DFT results

Formula & Space group & System & Theory & Remark & Result \\
\hline
CoNi3Cu2 & P-3m1 & - & HSE12s & - & calculated band gap 0.00 eV \\
monoclinic CaGa$_{4}$O$_{7}$ & C2/c, monoclinic & Hg incorporated on the Ga sublattice (site 2 of 2), site fraction 1/8 & r²SCAN+D3(BJ) & doubtful: it includes the strain energy of another functional's geometry & substitutional energy 6.43 eV \\
tetragonal SrCa$_{2}$LaIr & P4/mmm, tetragonal & Sc incorporated on the Sr sublattice, doped with 16.7% scandium & DFT (PBEsol) & - & DOS near E$_{F}$ (about ±0.4 eV) 0.810 states/eV per atom \\
orthorhombic CuMoO$_{4}$ (copper(II) molybdate) & Cmcm, orthorhombic & - & hybrid DFT (HSE06) & - & CBM effective mass 3.25 m_0 \\
cubic Mn$_{4}$Co$_{5}$Cu$_{3}$Al$_{4}$ & P$\bar{4}$3m, cubic & - & MACE-MPA-0 (machine-learned potential) & - & isotropic aggregate V$_{S}$ 3.133 km s⁻¹; θ$_{D}$ from elastic constants 453.4 K \\
NbPtGe & P-6m2 & (11-20) surface, 12.9 Å film & DFT (r2SCAN) & - & electron work function 4.69 eV \\
hexagonal NbCrGaC & P6$_{3}$mc, hexagonal & B incorporated on the C sublattice, site fraction 1/8 & hybrid DFT (HSE06) & - & DOS near E$_{F}$ (about ±0.4 eV) 0.393 states/eV per atom \\
tetragonal ThFe$_{2}$Ge$_{2}$(101) surface & I4/mmm, tetragonal & 11.3 Å thick film & hybrid DFT (HSE06) & - & electron work function 4.58 eV \\
CoNi2Cu3Al6 & Cmmm & - & MACE-MPA-0 (machine-learned potential) & - & G$_{VRH}$ 54.14 GPa; Young's modulus (Voigt–Reuss–Hill average) 145.2 GPa; Voigt-Reuss-Hill Poisson ratio ν$_{VRH}$ 0.341 \\
cubic Te (tellurium) & Pm$\bar{3}$m, cubic & substitutional Sb atom, site fraction 1/64 & DFT (r2SCAN) & - & DOS near E$_{F}$ (about ±0.4 eV) 0.573 states/eV per atom \\
hexagonal Hf$_{4}$GaSnN$_{2}$(11$\bar{2}$0) surface & P$\bar{6}$m2, hexagonal & 4.8 Å thick film & HSE12s & - & DOS near E$_{F}$ (about ±0.2 eV) 0.458 states/eV per atom \\
cubic AgCu$_{2}$ & Fd$\bar{3}$m, cubic & - & DFT (PBEsol) & - & DOS near E$_{F}$ (about ±0.4 eV) 0.316 states/eV per atom \\